DFT results

Task: estimate the r²SCAN result for the 119Sn Mössbauer parameters of La1 Ni1 Sn1 (Pnma, no. 62).
Answer: Sn isomer shift relative to CaSnO3 or SnO2 1.77 mm/s, Mössbauer quadrupole splitting of tin 0.28 mm/s, electric field gradient (EFG) Vzz at tin nuclei 2.95 ×10²¹ V/m² and ηQ(Sn) 0.99

Q: What does r²SCAN give for Ba2 N1 Ni1 Pt1 (P4/mmm, no. 123)?
A: The density of states at the Fermi level with spin-orbit coupling is 0.32 per eV per atom.

Task: estimate the r²SCAN result for InAlSn (F-43m).
Answer: real permittivity ε′ at 633 nm -33 and imaginary part of the relative permittivity at 633 nm 13

Task: estimate the r2SCAN+rVV10 result for BaCaAsH (P63mc).
Answer: 1s orbital population per H atom (occupied states) 1.6 and occupied H 1s band centre relative to the VBM -2.35 eV

Task: estimate the r²SCAN result for Ca3 Ge4 Pt4 (Immm, no. 71).
Answer: avg. Bader vol. (Ca) 12.7 Å³, avg. Bader vol. (Pt) 23.3 Å³ and avg. Bader vol. (Ge) 18.8 Å³

Q: What does r2SCAN+rVV10 shifted to the HSE06 gap give for AgInAl4Te8 (C2)?
A: The static index of refraction (electronic only) is 2.78, the ε_inf is 7.74, the n at 589 nm is 3.14, the optical birefringence (λ → ∞) is 0.025, the birefringence at 589 nm is 0.068 and the direct absorption onset at α = 1 μm⁻¹ is 1.84 eV.

Task: estimate the r²SCAN result for Zr3CoB7 (Cmcm).
Answer: bare plasma frequency ωpl 3.14 eV, Fermi velocity vF (rms) 3.65 ×10⁵ m/s, ρ0 × λ 19.4 ×10⁻¹⁶ Ω m², minimum plasma energy ħω_p 2.87 eV, maximum Drude plasma frequency 3.49 eV and best-axis ρλ 16.3 ×10⁻¹⁶ Ω m²

Task: estimate the r²SCAN result for Cr1 Ni1 (P4/mmm, no. 123).
Answer: bulk resistivity times mean free path along the axis where the product is largest 12.5 ×10⁻¹⁶ Ω m² and current spin polarisation P 3 %

Q: What does HSE06 give for Ag2 H6 Na1 Rb3 (P-3m1, no. 164)?
A: The calculated Eg is 2.84 eV.

Task: estimate the r²SCAN result for Na4 O6 Sb1 Sc1 (C2, no. 5).
Answer: shear modulus 60.8 GPa, Young's modulus (Y) 149 GPa, Poisson's ratio (μ) 0.23, D_calc 4.14 g/cc, hydrostatic bulk modulus 90.0 GPa and A^U 0.53

Task: estimate the r²SCAN result for Au10 In3 (P63/m, no. 176).
Answer: stiffness coefficient c11 157 GPa, stiffness coefficient c12 122 GPa, stiffness coefficient c13 120 GPa, stiffness coefficient c33 151 GPa and stiffness coefficient c44 19.7 GPa

Q: What does r²SCAN give for potarite (PdHg) (P4/mmm)?
A: The density of states at the Fermi level with spin-orbit coupling is 0.25 per eV per atom.

Q: What does HSE06 give for FrFe2Cl6 (C2)?
A: The largest sphere-integrated Fe moment magnitude is 3.91 Bohr magnetons and the largest sphere-integrated Cl moment magnitude is 0.17 Bohr magnetons.

Q: What does r2SCAN+rVV10 give for Rb3Sr2PaTe6 (C2/m)?
A: The formation energy relative to the convex hull is 0.0 meV atom⁻¹, the cohesive energy per atom is 3.88 eV/atom, the D_calc is 4.95 g/cc and the DFT+SOC formation energy is -1.526 eV/atom.

Q: What does r2SCAN+rVV10 give for K3 Np2 Pu1 S6 (C2/m, no. 12)?
A: The Np-projected spin moment magnitude from a calculation with spin-orbit coupling is 3.50 Bohr magnetons, the Pu-projected spin moment magnitude from a calculation with spin-orbit coupling is 4.62 Bohr magnetons and the total spin moment (SOC included) is 12.60 μB per formula unit.

Q: What does r2SCAN+rVV10 give for C1 Se3 Ta3 (R-3, no. 148)?
A: The R at λ = 450 nm is 43 %, the R at λ = 550 nm is 43 %, the R at λ = 633 nm is 43 % and the R at λ = 650 nm is 43 %.